Calculated properties

[WC] PtCuGaMg (F-43m): average DOS within approximately ±0.2 eV of the Fermi level = 0.301 states/eV per atom, average Fermi velocity = 10.60 10⁵ m/s
[DFT (r2SCAN)] NbMoN₂ (R3̄m), at a pressure of 9 GPa: average DOS within approximately ±0.2 eV of the Fermi level = 0.643 states/eV per atom, average Fermi velocity = 5.472 10⁵ m/s